First-principles data

Formula	Symmetry	Case	Method	Remark	Result
SnSiO4	Cmmm	-	HSE06	-	theoretical band-gap energy 3.7 eV
tetragonal CoNiSi₂	P4/mmm	(100) biaxial strain, ε = -1.2%	PET-OMat-S (machine-learned potential)	without LO-TO splitting	highest Γ-point phonon frequency 375 cm-1